Simulation summary

Formula & Symmetry & Case & Method & Remark & Result \\
\hline
Na$_2$Tl$_3$Br$_5$ & - & film with its surfaces parallel to the (100) planes, roughly 13 angstroms thick, using the ordered phase's crystallographic axes, outermost thallium atoms replaced by silver & DFT (PBEsol) & - & EA 3.9 eV \\
V$_4$Fe$_5$Ga (110) surface & P4/mmm & 4.0 Å slab & DFT-LDA & doubtful: it includes the strain energy of another functional's geometry & surface formation energy 2.8 J/m² \\
Ga5Al3Sb8 & Amm2 & Si substituting for Al (site 2 of 2), 1 in 6 & DFT (PBEsol) & - & theoretical E$_{gap}$ (HOMO-LUMO) 0.000 eV \\
SrTlO$_2$Br & P2$_1$/m & - & MACE-MPA-0 (machine-learned potential) & - & mean atomic volume 26 Å³/atom \\
BeCdSe$_2$ & Pmc2$_1$ & - & mBEEF & - & theoretical largest eigenvalue gap in the neighborhood of the Fermi level 2.358 eV; theoretical E$_{gap}$ (HOMO-LUMO) 2.358 eV \\
SrPdAgSi2 & I-4m2 & (100) surface, 6.5 Å film & DFT-LDA & - & D(E) averaged from about 0.2 eV below to about 0.2 eV above E$_F$ 0.631 states/eV per atom \\
La$_2$SbSe (11-20) surface & R-3m & 8.9 Å slab & TM & - & D(E) averaged from about 0.2 eV below to about 0.2 eV above E$_F$ 0.551 states/eV per atom \\
NiSe (0001) surface & P6$_3$/m & 3.7 Å slab & DFT (PBEsol) & - & theoretical minimum vertical band gap 0.186 eV \\